Calculated properties

Q: What does r2SCAN give for Y3Pd12Sn (space group P4/mmm)?
A: The plasma frequency ωp is 3.28 eV, the root mean square (RMS) electron velocity on the Fermi surface is 5.23 ×10⁵ m/s, the figure of merit ρ0λ is 25.4 ×10⁻¹⁶ Ω m², the minimum plasma frequency is 2.65 eV, the maximum Drude plasma frequency is 3.56 eV and the resistivity × MFP along the best axis is 22.3 ×10⁻¹⁶ Ω m².